First-principles data

Formula & Case & Functional & Remark & Average Bader charge on the cations of cation plane 1, counting from the surface with positive polarization charge [e] & Average Bader charge on the cations of cation plane 2, counting from the surface with positive polarization charge [e] & Average Bader charge on the cations of cation plane 3, counting from the surface with positive polarization charge [e] & Average Bader charge on the cations of cation plane 4, counting from the surface with positive polarization charge [e] & Average Bader charge on the cations of cation plane 5, counting from the surface with positive polarization charge [e] & Average Bader charge on the cations of cation plane 6, counting from the surface with positive polarization charge [e] \\
\hline
freestanding Hf$_{0.5}$Zr$_{0.5}$O$_2$ membrane with (001) faces and 12 cation layers, derived from the polar oIII polymorph (Pca2_1) & spontaneous polarization along c, Hf/Zr/Hf/Zr plane sequence, 1 OH⁻/26 Å² added to the + face, 1 H⁺/26 Å² to the − face & r2SCAN+rVV10 & not checked against measurements & 2.63 & 2.67 & 2.67 & 2.67 & 2.67 & 2.67 \\